Calculated properties

DFT (r2SCAN) predicts that Hf5TaC4 (space group #12) has an elongation of the equilibrium morphology of 1.07, a degree of flatness of the equilibrium particle shape of 1.08, a surface area fraction of the dominant form on the equilibrium crystal shape of 55 %, a mean surface energy of the equilibrium morphology of 1.851 J m⁻², a 5 nm particle formation energy of -0.577 eV atom⁻¹ and a sphericity of the Wulff shape of 0.84. r²SCAN+D4 predicts that SbS (space group #164) has an elongation of the equilibrium morphology of 1 and a degree of flatness of the equilibrium particle shape of 2.6. DFT (r2SCAN) predicts that Nb3Ir5 (space group #65) has an elongation of the equilibrium morphology of 1.01, a degree of flatness of the equilibrium particle shape of 1.01, a mean surface energy of the equilibrium morphology of 2.60 J m⁻², a 5 nm particle formation energy of -0.259 eV atom⁻¹ and a sphericity of the Wulff shape of 0.94. r²SCAN+rVV10 predicts that LiCu2PSe4 (space group #121) (remark: with most of the surface rearranged) has an elongation of the equilibrium morphology of 1.03, a degree of flatness of the equilibrium particle shape of 1, a surface area fraction of the dominant form on the equilibrium crystal shape of 69 %, a mean surface energy of the equilibrium morphology of 0.46 J m⁻², a 5 nm particle formation energy of -0.349 eV atom⁻¹ and a sphericity of the Wulff shape of 0.92. DFT (r2SCAN) gives ZrFeCo (space group #74) an elongation of the equilibrium morphology of 1.02, a degree of flatness of the equilibrium particle shape of 1, a surface area fraction of the dominant form on the equilibrium crystal shape of 29 %, a mean surface energy of the equilibrium morphology of 2.324 J m⁻², a 5 nm particle formation energy of 0.048 eV atom⁻¹ and a sphericity of the Wulff shape of 0.98. r²SCAN+rVV10 gives Tb10In3Sb3 (space group #189) an elongation of the equilibrium morphology of 1, a degree of flatness of the equilibrium particle shape of 1.16, a surface area fraction of the dominant form on the equilibrium crystal shape of 28 %, a mean surface energy of the equilibrium morphology of 1.24 J m⁻², a 5 nm particle formation energy of -0.582 eV atom⁻¹ and a sphericity of the Wulff shape of 0.97. r²SCAN+rVV10 predicts that Sc6Se2S (space group P-31m) has an elongation of the equilibrium morphology of 1.3, a degree of flatness of the equilibrium particle shape of 1, a surface area fraction of the dominant form on the equilibrium crystal shape of 92 %, a mean surface energy of the equilibrium morphology of 0.885 J m⁻², a 5 nm particle formation energy of -1.080 eV atom⁻¹ and a sphericity of the Wulff shape of 0.83. DFT (r2SCAN) gives Y3ThO6 (space group P21/m) an elongation of the equilibrium morphology of 1.08, a degree of flatness of the equilibrium particle shape of 1.111, a surface area fraction of the dominant form on the equilibrium crystal shape of 33 %, a mean surface energy of the equilibrium morphology of 1.09 J m⁻², a 5 nm particle formation energy of -3.595 eV atom⁻¹ and a sphericity of the Wulff shape of 0.91. DFT (r2SCAN) predicts that CeScSb (space group #139) has an elongation of the equilibrium morphology of 1. r²SCAN+rVV10 predicts that La2Al2Ge (space group #63) has an elongation of the equilibrium morphology of 1.14, a degree of flatness of the equilibrium particle shape of 1.41, a surface area fraction of the dominant form on the equilibrium crystal shape of 47 %, a mean surface energy of the equilibrium morphology of 0.998 J m⁻², a 5 nm particle formation energy of -0.509 eV atom⁻¹ and a sphericity of the Wulff shape of 0.88. r²SCAN+rVV10 gives LiGeTe2 (space group #2) an elongation of the equilibrium morphology of 1.5, a degree of flatness of the equilibrium particle shape of 1.392, a surface area fraction of the dominant form on the equilibrium crystal shape of 34 %, a mean surface energy of the equilibrium morphology of 0.32 J m⁻² and a 5 nm particle formation energy of -0.404 eV atom⁻¹. DFT (r2SCAN) gives ScV2O4 (space group #141) an elongation of the equilibrium morphology of 1.169, a degree of flatness of the equilibrium particle shape of 1, a surface area fraction of the dominant form on the equilibrium crystal shape of 47 %, a mean surface energy of the equilibrium morphology of 1.48 J m⁻², a 5 nm particle formation energy of -2.813 eV atom⁻¹ and a sphericity of the Wulff shape of 0.91.